Computed values

Crystal, Symmetry, Functional, Computed energy band gap [eV]
triclinic C4 Ca1 N4 S4 Zn1, "P1, triclinic", r2SCAN, 3.53
orthorhombic Cs2 Se3 Ti1, "Cmcm, orthorhombic", HSE06, 1.75
orthorhombic Cl6 Ra2 Sr1, "Immm, orthorhombic", HSE06, 6.46
orthorhombic Au1 Cs3 Sn4, "Pmmn, orthorhombic", HSE06, 1.07
MgCdS2, P-4m2, HSE06+D3, 3.29
tetragonal Ba2 Cs1 O10 Ta3, "P4/mmm, tetragonal", HSE06, 3.40
monoclinic Li3 Mo1 Na1 O5, "Cc, monoclinic", HSE06, 4.44
monoclinic Cs2 S1 Te2, "Cc, monoclinic", DD-RSH-CAM with spin-orbit coupling, 1.86
Ga3AsSe2, P3m1, DD-RSH-CAM with spin-orbit coupling, 1.34
hexagonal Nb1 Rb1 Se2, "P6_3/mmc, hexagonal", HSE06, 1.17
trigonal Nb2 Pd1, "P-3m1, trigonal", r2SCAN, 0.00
rhombohedral Na4 O12 Si3 Zr2, "R-3c, rhombohedral", r2SCAN, 5.07